1. gas-phase ion-pair formation e⁻ + AlMe3(SMe2) → AlMe3⁻ + Me2S⁺ + e⁻: CCSD(T)//ωB97X-D3(BJ) (remark: not checked against measurements) thermochemical threshold energy at 0 K 9.41 eV
2. N on O's site in amorphous In-Ga-Zn oxide (In:Ga:Zn = 4:1:1), at an O site originally bonded to In at 2.08 Å, In at 2.12 Å, In at 2.13 Å: HISS (remark: a learned potential made the glass; not checked against measurements, and a related check on crystals missed; one site in one model) reaction energy of filling the O vacancy (negative if favourable) (from ½N2, charge 0 when empty and -1 when filled, Fermi level at the conduction band minimum) 1.32 eV, reaction energy of filling the O vacancy (negative if favourable) (from ½N2, charge +2 when empty and -1 when filled, Fermi level at the conduction band minimum) 0.89 eV
3. gas-phase fragmentation of the FeO2⁻ anion to O⁻ and neutral FeO: ωB97M-V//ωB97X-D3(BJ) (remark: not checked against measurements; unsure, as CCSD(T) disagrees; may be wrong, to judge by measurements; a ground state's spin is unsure) dissociation energy at 0 K 4.94 eV
4. gas-phase reaction AlH3(NEtMe2) → AlH(NEtMe2) + H2: PBE0-D3(BJ) (remark: not checked against measurements) activation enthalpy at 298 K (one step) 252.9 kJ/mol, activation entropy at 298 K and 1 bar (one step) -2 J/(mol K)
5. gas-phase reaction TaMe5 + HF → TaMe4F + CH4: ωB97M(2)//PBE0-D3(BJ) reaction enthalpy at 298 K -211.0 kJ/mol
6. TiO2:Mg,Ta (rutile, 1 Mg_Ti + 2 Ta_Ti in 8 f.u.), lowest-energy config. found, stress = 0, s.g. Imm2, ideal-rutile axes a ≤ b: DFT (LDA) (remark: not checked against measurements) lattice constant a 4.603 Å, lattice constant b 4.603 Å, lattice constant c 2.967 Å, volume per formula unit 31.43 Å³, largest deviation of a cell angle from 90° 0.1 degrees
7. the gas-phase dissociative ionization e⁻ + Zr(iPr)Cl3 → ZrCl3 + iPr⁺ + 2 e⁻: B2GP-PLYP-D3(BJ)//ωB97X-D3(BJ) (remark: not checked against measurements) thermochemical threshold energy at 0 K 10.08 eV
8. isolated system of one neutral beryllium atom and one neutral neon atom, for the lowest-energy unrestricted determinant found: scalar-relativistic r2SCAN net number of unpaired spins (1.2 Å apart) 0.00, net number of unpaired spins (1.3 Å apart) 0.00, net number of unpaired spins (1.4 Å apart) 0.00, net number of unpaired spins (1.5 Å apart) 0.00, net number of unpaired spins (1.6 Å apart) 0.00, net number of unpaired spins (1.8 Å apart) 0.00
9. gaseous Cu(C2H4)⁺, cation of: (ethylene)copper: ωB97M-V//ωB97X-D3(BJ) ground-state spin multiplicity 1
10. short-circuited capacitor of tetragonal P4mm PbTiO3(001) with Rh-terminated RhAl(001) electrodes, 16 cation planes thick, ending in TiO2 below and PbO above, CsCl-type RhAl strained to fit the film, abrupt single-domain model, polarized away from the top interface: r2SCAN+rVV10 (remark: not checked against measurements; the electrode is strained by up to 7.8%; carriers spilled into the film in r2SCAN+rVV10, so barriers and fields reflect a pinned band edge, not the interface) out-of-plane polarization in the film's middle as a share of the bulk's 79 %
11. wurtzite GaN (P63mc), O on N's site, charge +1, no free-carrier scattering, 1e20 defects/cm³, averaged over directions: PBEsol (partly with r2SCAN force constants) + T-matrix and Boltzmann transport (remark: the same calculation in r2SCAN missed its lab check on dopants that give free carriers; the defect's scattering is probably a little low) lattice thermal conductivity at 300 K (with only the defect's force-constant change) 184 W/(m K)
12. an isolated pair of neutral Te and Bi atoms, lowest electronic state found, relative to the separate atoms: scalar-relativistic r2SCAN (remark: not checked against measurements; lacks spin-orbit coupling, which matters here) interaction energy (2 Å apart) 4.067 eV, interaction energy (2.2 Å apart) -0.261 eV, interaction energy (2.4 Å apart) -2.036 eV
13. Pt adatoms on the Si-terminated (011) surface of PtSi (axes b < a < c), 1.58 nm² surface supercell: rev-vdW-DF2 (remark: not checked against measurements; the surface itself rearranges; at best metastable in rev-vdW-DF2; lies above a mixture of thinner and denser layers in rev-vdW-DF2; may be far too high, as forms that rebuild the surface were set aside) mean formation energy per adsorbate (13.3 per nm², against Pt(s)) 0.05 eV, mean formation energy per adsorbate (15.2 per nm², against Pt(s)) 0.05 eV, mean formation energy per adsorbate (15.8 per nm², against Pt(s)) 0.06 eV
14. a-Si3N4 with 4.3 NH2/nm² and 4.3 NH/nm², reaction N-H* + Ru(tmm)(CO)3 → N-Ru(CO)3(tmm·H)* (Ru(tmm)(CO)3 = tricarbonyl(trimethylenemethane)ruthenium) at a full inhibitor layer of butylamine (bound by BuNH2 → C4H11N*; 1.7 per nm²), less one molecule per cell,, 1.16 nm² surface unit cell: ωB97M-V//r2SCAN+rVV10 (remark: not checked against measurements; its edge-sharing tetrahedra may be unusually reactive; one patch of a glass that a learned potential made; the slab has a lower form) reaction energy (from the separated reactants to the adsorbed products) -0.12 eV
15. neutral gas-phase Nb atom, lowest-energy UKS solution found: scalar-relativistic r2SCAN net number of unpaired spins 5, highest occupied orbital energy -3.62 eV
16. gas-phase ion-pair formation e⁻ + WOCl4(SMe2) → WOCl3(SMe2)⁺ + Cl⁻ + e⁻: ωB97M-V//ωB97X-D3(BJ) (remark: not checked against measurements) thermochemical threshold energy at 0 K 6.46 eV